MACE-MPA-0 (machine-learned potential) gives Pd5PtGe3 (Amm2) a ΔE_f of -0.53 eV atom⁻¹.